Computed values

RPA@r2SCAN gives AuAlSiO$_{4}$ (I-4, no. 82) (remark: doubtful: it includes the strain energy of another functional's geometry) an enthalpy of formation of -2.30 eV atom⁻¹.
PBEsol gives CrHfCN (R3m, no. 160) (remark: not the ground state) an enthalpy of formation of -0.84 eV atom⁻¹.